Computed values

crystal & space group & system & theory & calculated band-gap energy [eV] \\
\hline
Ta2CdBa3O9 & P-3m1 & - & GW (G0W0 from r²SCAN) & 5.3 \\
Pb3ZnSn2Te6 & Amm2 & on the lattice of Pb3CdSn2Te6 & r2SCAN & 0.0 \\
B5PAs2Sb2 & Imm2 & - & HSE06 & 1.4 \\
HfZrO4 & Pmn21 & -3% uniaxial strain along [100] & rev-vdW-DF2 & 2.8 \\
AlGaIn2Sb3P & Cm & - & r2SCAN & 0.2 \\
Mg2NbN3 & C2/c & - & TPSS & 1.5 \\
CuTa2CS2 & P3m1 & - & HSE06 & 0.0 \\
Ga4Cu2As2Se3S & C2 & - & GW (G0W0 from r²SCAN) & 0.5 \\